First-principles data

According to DD-PBE0 on HSE06 geometries, the F interstitial (F_i) in GaN (charge 0, spin 1/2, about Cs symmetry, nucleus: Ga with 4 N at 1.95 Å, 1.95 Å from the atom with the most spin, mean of 2 alike) (remark: this charge is never the stable one; the isotropic part lacks core polarization) has a Fermi contact term for ⁶⁹Ga of -66.4 MHz and a ⁶⁹Ga anisotropic hyperfine parameter b (A∥ = a + 2b) of -1.52 MHz.